Computed values

| Crystal | Symmetry | System | lab value | Functional | Remark | Result |
|---|---|---|---|---|---|---|
| tetragonal MgPb4SSe4 | No. 87 | - | - | DFT (r2SCAN) | - | conduction-band effective mass 0.22 m₀ |
| orthorhombic Ga2SeTe2 | No. 44 | [100] axis strained uniaxially by +2.25% | - | GLLB-SC | - | conduction-band effective mass 0.16 m₀ |
| cubic BaSrSc4O8 | No. 216 | - | - | hybrid DFT (HSE06) | - | volume 14.6 Å^3/atom |
| orthorhombic CrCo3 | No. 59 | cell parameters taken from CrRu3 | - | DFT (LDA) | doubtful | net magnetic moment μ 0.33 μB per atom |
| tetragonal Cd5Cu | No. 123 | - | - | MACE-MPA-0 (machine-learned potential) | - | volume 20.3 Å^3/atom |
| monoclinic NbCo3NiAg | No. 9 | - | - | DFT (r2SCAN) | doubtful | formation energy from the elements 0.02 eV/atom |
| Zr3Cu | Pm-3m | - | - | DFT (r2SCAN) | - | volume 19.9 Å^3/atom |
| hexagonal MnGaO3 | No. 194 | - | - | WC | - | calculated Eg 0.00 eV |
| hexagonal AuRhS2 | No. 194 | - | - | DFT-PBEsol | without LO-TO splitting | highest phonon wavenumber at q = 0 (without LO–TO splitting) 438 cm-1 |
| triclinic Cu2ZnTiS2Se2 | No. 1 | - | - | DFT (r2SCAN) | - | conduction-band effective mass 0.79 m₀ |
| CdF2 | Pnma | - | CdF2 (Fm-3m): band gap = 8.0 eV (approximate value) | DFT (r2SCAN) | - | calculated Eg 3.66 eV |
| monoclinic ZrSe3 | No. 11 | (001) plane strained biaxially by +3% | - | HSE03 | - | calculated direct band gap 1.422 eV |
| orthorhombic CsCoS2 | No. 71 | (100) plane strained biaxially by -0.75% | - | DFT-PBEsol | - | net magnetic moment μ 0.14 μB per atom |
| tetragonal Ti2Ag3 | No. 129 | - | - | DFT (r2SCAN) | - | formation energy from the elements 0.01 eV/atom |
| triclinic LaY5Sc2O12 | No. 1 | 9 GPa | - | hybrid DFT (HSE06) | - | calculated Eg 6.23 eV |
| monoclinic ZrPt2S2Se4 | No. 8 | - | - | PET-OMat-S+D3(BJ) (machine-learned potential) | - | volume 20.8 Å^3/atom |